Calculated properties

With MS1, we obtain for monoclinic SnPt2STe2Se3 (Cm) (remark: doubtful: it includes the strain energy of another functional's geometry) an alloy formation enthalpy from the Cm parent compounds SnPt2SSe5 and SnPt2STe5 of -0.213 meV per atom.